We ran transition-state theory on HSE06-D3(BJ)//r2SCAN+rVV10 on the reaction O-H* + HfI4 → O-HfI3* + HI at a full inhibitor layer of trimethoxy(propyl)silane (bound by Si(nPr)(OMe)3 + H* → SiC5H13O2* + CH4O; 2.8 per nm²) on amorphous SiO2 with 4.1 OH/nm² (1.45 nm² periodic slab, gas held at 10 Pa) (remark: not checked against measurements; one patch of a glass that a learned potential made; the slab has a lower form; with estimated vibrations) and found that its Arrhenius activation energy of the reaction from the adsorbed state (250 °C) is 1.61 eV, its log10 of the rate constant of the reaction from the adsorbed state in s⁻¹ (250 °C) is -2.5, its log10 of the reverse rate constant in s⁻¹ (250 °C) is 12.5 and its log10 of the reaction probability per collision (250 °C) is -14.8. When the reaction NH2* + CF3COOH → O2CCF3* + NH3 on amorphous Si3N4 with surface densities of 4.3 NH2 and 4.3 NH per nm² (1.16 nm² periodic slab, gas held at 10 Pa) is calculated with transition-state theory on rev-vdW-DF2//r2SCAN+rVV10 (remark: this method missed its lab check on sticking probabilities; its edge-sharing tetrahedra may be unusually reactive; one patch of a glass that a learned potential made; the slab has a lower form), the Arrhenius activation energy of the reaction from the adsorbed state (250 °C) is 0.61 eV, the log10 of the rate constant of the reaction from the adsorbed state in s⁻¹ (250 °C) is 6.7, the log10 of the reverse rate constant in s⁻¹ (250 °C) is 2.7 and the log10 of the reaction probability per collision (250 °C) is -3.2. We ran transition-state theory on optB88-vdW//r2SCAN+rVV10 on the reaction HfCp(NMe2)3 → C11H22HfN3* + H* (by C-H scission; HfCp(NMe2)3 = (cyclopentadienyl)tris(dimethylamido)hafnium) at a full inhibitor layer of ethanethiol (bound by EtSH → C2H5S* + ½ H2; 6.3 per nm²) on bare Ru(0001) surface (1.57 nm² periodic slab, gas held at 10 Pa) (remark: not checked against measurements; an unconfirmed saddle; with estimated vibrations) and found that its Arrhenius activation energy of the reaction from the adsorbed state (250 °C) is 2.65 eV, its log10 of the rate constant of the reaction from the adsorbed state in s⁻¹ (250 °C) is -17.1 and its log10 of the reaction probability per collision (250 °C) is -29.6. We ran transition-state theory on rev-vdW-DF2//r2SCAN+rVV10 on the reaction OH* + triazole → C2H2N3* + H2O (triazole = 1,2,4-triazole) on amorphous HfO2 with 6.7 OH/nm² (1.19 nm² periodic slab, gas held at 10 Pa) (remark: this method missed its lab check on sticking probabilities; a lower path may exist; one patch of a glass that a learned potential made) and found that its Arrhenius activation energy of the reaction from the adsorbed state (250 °C) is 0.54 eV, its log10 of the rate constant of the reaction from the adsorbed state in s⁻¹ (250 °C) is 7.6 and its log10 of the reaction probability per collision (250 °C) is -0.3. When the reaction HfCl4 → HfCl3* + Cl* on non-crystalline Al2O3 with an areal fluorine density of 7.2 atoms nm⁻² (1.11 nm² periodic slab, gas held at 10 Pa) is calculated with transition-state theory on HSE06-D3(BJ)//r2SCAN+rVV10 (remark: r2SCAN+rVV10 missed its lab check on sticking probabilities; an unconfirmed saddle; includes a rearrangement of the surface; one patch of a glass that a learned potential made; the slab has a lower form; with estimated vibrations), the Arrhenius activation energy of the reaction from the adsorbed state (250 °C) is 0.29 eV, the log10 of the rate constant of the reaction from the adsorbed state in s⁻¹ (250 °C) is 10.2 and the log10 of the forward rate per site in s⁻¹, ignoring the reverse reaction (250 °C) is 4.1. We ran transition-state theory on optB88-vdW//r2SCAN+rVV10 on the reaction MoF6 → MoF5* + F* on bare TiN(100) (1.16 nm² cell, gas at 10 Pa) (remark: r2SCAN+rVV10 missed its lab check on sticking probabilities; a structure isn't fully relaxed; the path was followed in a higher electronic state) and found that its Arrhenius activation energy of the reaction from the adsorbed state (250 °C) is 0.38 eV, its log10 of the rate constant of the reaction from the adsorbed state in s⁻¹ (250 °C) is 9.7, its log10 of the reverse rate constant in s⁻¹ (250 °C) is -8.7 and its log10 of the reaction probability per collision (250 °C) is 0.0. We ran transition-state theory on rev-vdW-DF2//r2SCAN+rVV10 on the reaction TaCl5 → TaCl4* + Cl* at a full inhibitor layer of butanethiol (bound by BuSH → C4H9* + S* + ½ H2; 2.7 per nm²), less one molecule per cell, on bare W(110) surface (1.48 nm² periodic slab, gas held at 10 Pa) (remark: not checked against measurements; an unconfirmed saddle; the inhibitors move aside, over an unknown barrier; with estimated vibrations) and found that its Arrhenius activation energy of the reaction from the adsorbed state (400 °C) is 0.44 eV, its log10 of the rate constant of the reaction from the adsorbed state in s⁻¹ (400 °C) is 9.9, its log10 of the reverse rate constant in s⁻¹ (400 °C) is 12.1 and its log10 of the forward rate per site in s⁻¹, ignoring the reverse reaction (400 °C) is 4.0.